Within binary-encounter-Bethe (BEB) theory on Hartree-Fock orbitals with an ωB97M-V threshold, gaseous InMe(CF3) (name: methyl(trifluoromethyl)indium) (remark: not checked against measurements) is found to have a peak total electron-impact ionisation cross-section of 10.9 Å² and an electron impact energy at maximum σ_ion of 96 eV.
L12 Rh3Sc was studied in RPBE (remark: not checked against measurements), where its SF, summed over both spins equals 40.2 Å⁻², its mean Fermi velocity vF equals 4.87 ×10⁵ m/s and its density of states at the Fermi level equals 1.02 states/(eV atom).
gaseous BCl2(SMe) (name: dichloro(methanethiolato)borane) was studied in ωB97M-V//ωB97X-D3(BJ), where its weight of S-centered 3p orbitals in the vertical-ionization hole orbital equals 75 %, its weight of Cl-centered 3p orbitals in the vertical-ionization hole orbital equals 13 %, its weight of H-centered 1s orbitals in the vertical-ionization hole orbital equals 5 %, its weight of B-centered 2p orbitals in the vertical-ionization hole orbital equals 4 % and its RMS radius of the orbital vacated by vertical ionization equals 1.7 Å.
A Ga atom (bonded to 5 O; 3.15 Å from the defect) at an O vacancy holding two H (charge +2; as one H on metal and a hydroxyl; the missing O was bonded to 1 In and 3 Zn; nearest metals Zn at 1.7 Å, Zn at 2.2 Å, Zn at 2.2 Å, In at 2.5 Å and Zn at 3.0 Å) in amorphous oxide with a metal composition of In:Ga:Zn = 2:1:3 was studied in LAK on r2SCAN geometries (remark: such values missed their lab check; a learned potential made the glass), where its ⁷¹Ga NMR quadrupolar coupling parameter C_Q equals 7.6 MHz.
Within DFT-r2SCAN, an O atom (bonded to 1 In and 2 Ga; 2.56 Å from the defect) at an O vacancy holding one H (charge +1; as H on metal; the missing O was bonded to 3 In and 1 Ga; nearest metals In at 2.2 Å, Ga at 2.3 Å, In at 2.3 Å, In at 2.7 Å and Ga at 3.6 Å) in InGaZnO4 in the amorphous state (remark: not checked against measurements; a learned potential made the glass; without the cell's charged background, about 0.2 eV higher per unit of positive charge; with the core hole its sign may differ) is found to have an O 1s binding energy shift without final-state effects, relative to the O average in the defect-free film of -0.19 eV and an initial-state contribution to the O 1s binding energy shift, referenced to the same atom with no defect present of -0.22 eV.
the gas-phase dissociative ionization e⁻ + BH(NEt2) → BH + NEt2⁺ (rearranged) + 2 e⁻ was studied in ωB97M-V//ωB97X-D3(BJ) (remark: not checked against measurements), where its thermodynamic threshold (T = 0 K) equals 9.61 eV.
Within r2SCAN ΔSCF on r2SCAN+rVV10 geometries, a C atom (in C2H6Al; bonded to 3 H and Al) of reacted AlMe3 (split into C2H6Al (on Ge and Si) and CH3 (on Si)) on bare Si0.5Ge0.5(100), with buckled dimers (p(2×2)) (coverage 0.82 per nm²) (remark: not checked against measurements; one random arrangement of the alloy; other products may be lower) is found to have a C 1s core-level shift with respect to C bound to 3 H and Al in gaseous TMA of -0.70 eV, an initial-state contribution to ΔEB(C 1s), referenced to the C site with one Al and 3 H neighbors in Al(CH3)3(g) of 1.44 eV and a final-state (screening) part of the C 1s shift (relative to C bonded to 3 H and Al in gaseous AlMe3) of -2.14 eV.
Within DFT-r2SCAN, an In atom (bonded to 6 O; 3.81 Å from the defect) at an O vacancy (charge 0; the missing O was bonded to 4 In; nearest metals In at 1.5 Å, In at 2.1 Å, In at 2.2 Å, In at 2.6 Å and Zn at 3.7 Å) in amorphous In-Ga-Zn oxide (In:Ga:Zn = 5:1:6) (remark: not checked against measurements; a learned potential made the glass; with the core hole its sign may differ) is found to have an In 1s binding energy shift without final-state effects, relative to the In average in the defect-free film of -0.38 eV and an initial-state contribution to the In 1s binding energy shift, referenced to the same atom with no defect present of -0.05 eV.
Within HISS, an O vacancy near the interface of Hf0.5Zr0.5O2/SiO2 on Si(001) (2.8 Å into the amorphous Hf0.5Zr0.5O2 from interface 3, the second interface of SiO2 with Hf0.5Zr0.5O2, at a site bonded to 1 Hf + 3 Zr, Fermi level at the VBM of Si, against O2 molecules) (remark: one site in one model; not checked against measurements) is found to have a formation energy, charge state +1 of 6.00 eV and a formation energy, charge state 0 of 6.49 eV.
Within optB88-vdW//r2SCAN+rVV10, a full inhibitor layer of butyltrihydroxysilane (bound by Si(nBu)(OH)3 → SiC4H11O3* + ½ H2) on bare Ru(0001) (1.57 nm² cell, 5.1 molecules per nm²) (remark: r2SCAN+rVV10 missed its lab check on layers' densities and losses) is found to have a reaction energy per molecule, averaged over the layer of -2.10 eV and an energy change on re-adsorption of the most loosely bound inhibitor molecule of -2.15 eV.
wurtzite AlN alloyed with Mg and Zr at 8.33% and 8.33% of the cation sites, respectively ((0001) film, εxx = εyy = +1%, single SQS cell (Al40Mg4Zr4N48), single ferroelectric domain) was studied in DFT (LDA) (remark: the same calculation in r2SCAN+rVV10 missed its lab check), where its d33,f along the film normal equals 9.17 pm/V.
The reaction N-H* + Ge2H6 → N-GeH2(GeH3)* + H2 on a-Si3N4 with an areal density of 4.3 per nm² for NH2 and 4.3 per nm² for NH (in-plane cell area 1.16 nm²) was studied in HSE06-D3(BJ)//r2SCAN+rVV10 (remark: not checked against measurements; its edge-sharing tetrahedra may be unusually reactive; one patch of a glass that a learned potential made; the slab has a lower form), where its energy of the adsorbed products relative to the separated reactants equals -0.28 eV, its overall energy change of reaction from isolated reactants to isolated products equals -0.14 eV and its desorption energy of the gaseous by-product equals 0.14 eV.
the gas-phase dissociative ionization e⁻ + Ru(allyl)Cl(CO)3 → Ru(allyl)(CO)3 + Cl⁺ + 2 e⁻ was studied in r2SCAN-D4//ωB97X-D3(BJ) (remark: not checked against measurements), where its thermodynamic threshold (T = 0 K) equals 16.45 eV.
The etch step *Zr + *OH + HCl(g) → *Zr-Cl + H2O(g) (HCl turning OH into H2O) on hydroxylated monoclinic ZrO2(-111), with 2.3 terminal OH, 2.3 bridging OH and 2.3 H2O per nm² (A_cell = 1.33 nm²) was studied in r2SCAN+rVV10, where its length of the newly formed Zr–Cl bond in the product equals 2.60 Å.
One NH3 molecule in Si28B24N54C8H10 model of amorphous SiBCN with 8 at.% hydrogen (at rest in the lowest-energy site of one cell, centered 2.45 Å from the nearest atom of the pristine glass, shortest contact H–N 1.75 Å) was studied in r2SCAN+rVV10 (remark: the glass is a bond-switching model; for the intact gas, which may also react with the glass), where its rigid-host harmonic ω_max of the guest equals 3470 1/cm, its guest harm. vib. freq. (2nd highest, glass fixed) equals 3240 1/cm, its 3rd highest harmonic frequency of the guest (host atoms fixed) equals 2780 1/cm, its 4th highest harmonic frequency of the guest (host atoms fixed) equals 1590 1/cm, its 5th highest harmonic frequency of the guest (host atoms fixed) equals 1590 1/cm and its 6th highest harmonic frequency of the guest (host atoms fixed) equals 1360 1/cm.
Within DFT-HSE06, B on the Si site next to the H interstitial in 3C-SiC (lowest-energy configuration for each charge state) (remark: not checked against measurements) is found to have an Ω_rel at q = 0 of -1.4 Å^3, a slope of the defect formation energy versus biaxial strain in the (001) plane (tensile positive) for charge state 0 of 27 meV/%, a rate of change of the formation energy with uniaxial-stress tensile strain along [110], q = 0, lowest value over orientations of -45 meV/% and a highest slope of formation energy vs. tensile strain among defect orientations, uniaxial stress along [110], charge 0 of 73 meV/%.
a free-standing (111) film of 8 cation layers cut from cubic (fluorite, Fm-3m) CeO2 (bare) was studied in LDA on r2SCAN+rVV10 geometries (remark: not checked against measurements), where its γ_surf (mean of both faces) equals 1.02 J m⁻², its energy relative to the bulk cubic (fluorite, Fm-3m) phase equals 203.3 meV per cation and its unsigned vacuum potential jump ΔV_vac between opposite faces equals 0.00 eV.
The reaction Si-O + HCl → Si-Cl + H-O of one molecule with one Si-O bond in methylated silica glass (SiCOH) with equal numbers of methyl groups and Si atoms (simulation cell Si22C22O33H66) (one representative Si–O–Si bridge (angle 133°, bond to be broken 1.63 Å), attacked Si linked to 3 O and 1 C, leaving O to 2 Si, molecule alongside but not yet reacted) was studied in r2SCAN+rVV10 (remark: the glass is a bond-switching model), where its q_Bader(attacked Si) equals 3.15 e, its net Bader charge on the departing O equals -1.63 e, its partial charge (Bader) on the molecule's Cl equals -0.38 e and its transferred-H Bader charge equals 0.36 e.
rhombohedral TlS [No. 166] (relaxed using the r2SCAN functional) was studied in PBEsol + Boltzmann transport with a constant mean free path (remark: the same calculation in r2SCAN missed its lab check; without dispersion, so weakly bound layers or chains may lie too far apart; it has a gap, or nearly one, in some functional, so may be no metal; so anisotropic that a polycrystal's value can lie far from the mean), where its ordinary Hall effect (OHE) coefficient in a weak a-axis magnetic field at 295 K (negative for electrons) equals -34.7 ×10⁻¹⁰ m³/C, its weak-field ordinary Hall constant at 295 K for a c-axis field (positive if hole-like) equals -71.8 ×10⁻¹⁰ m³/C and its ordinary Hall coefficient R0 in the weak-field limit at 295 K, averaged over directions (negative for electron-like carriers) equals -47.1 ×10⁻¹⁰ m³/C.
(11-20) cleavage of rhombohedral NbLiO3 [No. 161] (LiNbO3-type structure, a corrugated cut whose sides interlock by 0.73 Å, with O outermost on both sides) was studied in DFT-r2SCAN (remark: this cut was chosen for its relaxed work, and a flat one may break fewer bonds; on a k-mesh that may miss the band edges), where its computed band-gap energy at an unrelaxed cleavage opening of 0.15 Å equals 3.92 eV, its computed band-gap energy at an unrelaxed cleavage opening of 0.3 Å equals 3.57 eV, its computed band-gap energy at an unrelaxed cleavage opening of 0.45 Å equals 3.23 eV, its computed band-gap energy at an unrelaxed cleavage opening of 0.6 Å equals 2.94 eV, its computed band-gap energy at an unrelaxed cleavage opening of 0.8 Å equals 2.70 eV and its computed band-gap energy at an unrelaxed cleavage opening of 1.05 Å equals 2.55 eV.
Within PBEsol on r2SCAN+rVV10 geometries, a perovskite CaTiO3 supercell of 8 formula units with 1 Ti replaced by Al and another 1 by Nb (zero-stress geometry in P-1, lowest-energy atomic arrangement found, axes chosen so that apc ≤ bpc ≤ cpc) (remark: not checked against measurements) is found to have an average a-axis dynamical effective charge of calcium of 2.46 e, a ⟨Z*bb⟩ of Ca of 2.48 e, a ⟨Z*cc⟩ of Ca of 2.48 e, an average a-axis dynamical effective charge of titanium of 6.72 e, a ⟨Z*bb⟩ of Ti of 6.73 e and a ⟨Z*cc⟩ of Ti of 6.67 e.
The initial uptake of tricarbonyl(trimethylenemethane)ruthenium after the inhibitor (dimethylamino)trimethylsilane (100 Pa; a full layer wherever it stays) on bare Co(0001) vs. a-SiO2 (4.1 OH/nm²) (at 10 Pa precursor) was studied in transition-state theory on r2SCAN+rVV10 (no better than guessing on published processes) (remark: this method missed its lab check on sticking probabilities; first steps on ideal surfaces, not a film's selectivity; one patch of a glass that a learned potential made; the limits are for a further step that takes 1 s or no time; the reference surface relaxed to a lower form; the slab has a lower form; this approach missed its lab check on selectivity; uptake on Co(0001) is rough; uptake on SiO2 is rough), where its minimum log10 ratio of the uptake rate on Co(0001) to that on SiO2 at 150 °C equals 31.0, its minimum log10 ratio of the uptake rate on Co(0001) to that on SiO2 at 250 °C equals 25.0, its log10(uptake rate on Co(0001) / uptake rate on SiO2) at 150 °C, upper limit equals 34.6 and its log10(uptake rate on Co(0001) / uptake rate on SiO2) at 250 °C, upper limit equals 29.9.
Within ωB97X-D3(BJ), gaseous ZnCl(hfac)⁺ (doublet, cation of: chloro(hexafluoroacetylacetonato)zinc) is found to have a Zn–Cl separation of 2.064 Å, a centre-to-ligand Zn–O distance of 2.044 Å, a Cl-Zn-O bond angle of 137 ° and an O–Zn–O angle of 86 °.
Within scalar-relativistic MP2, an isolated Sc⁰–Pb⁰ atom pair (most stable electronic state found, E = 0 for the dissociated atoms) (remark: not checked against measurements) is found to have an interaction energy at a separation of 0.45 Å of 3183.9 eV, an interaction energy at a separation of 0.5 Å of 2324.3 eV, an interaction energy at a separation of 0.6 Å of 1313.4 eV, an interaction energy at a separation of 0.7 Å of 763.9 eV, an interaction energy at a separation of 0.8 Å of 462.7 eV and an interaction energy at a separation of 0.9 Å of 292.9 eV.